RPBE at r²SCAN's lattice run on diamond (carbon), germanium–hydrogen defect pair (Ge(C)–H(i)), charge +1, C1 symmetry finished: mean distance from H to 2 C neighbours (for the defect's H, 96-site cell, one k-point) = 1.145 Å